Calculated properties

Task: estimate the HSE06 result for tetragonal calcium titanium oxide (CaTiO3) (I4/m) (in the unit cell of PbTiO3).
Answer: computed band gap 4.33 eV
Experiment gives unstrained CaTiO3 (orthorhombic perovskite, Pnma) a band gap of 3.46 eV.

Task: estimate the PBEsol+SOC result for InAl3N2P2 (P3m1).
Answer: computed band gap 0.00 eV

Task: estimate the PBEsol result for Nb5Mn (P4/mmm) (+1% uniaxial strain along [100]).
Answer: computed band gap 0.00 eV

Q: What does LDA give for rhombohedral Mn2PdNiSb2 (R3m) (+1% biaxial strain parallel to (0001))?
A: The computed band gap is 0.00 eV.

Q: What does evGW0@PBEsol give for orthorhombic trifluorophosphine (PF3) (Ama2)?
A: The computed band gap is 10.40 eV.

Task: estimate the LDA result for orthorhombic YWO4 (Cmmm) (+1.5% biaxial strain parallel to (010)).
Answer: computed band gap 0.00 eV

Q: What does r2SCAN give for tetragonal CaAg2GeS4 (I-42m) (uniaxially strained by -0.5% along [001])?
A: The computed band gap is 0.43 eV.

Q: What does PBEsol give for tetragonal La2Cu2S5 (P4_2/m)?
A: The computed band gap is 0.00 eV.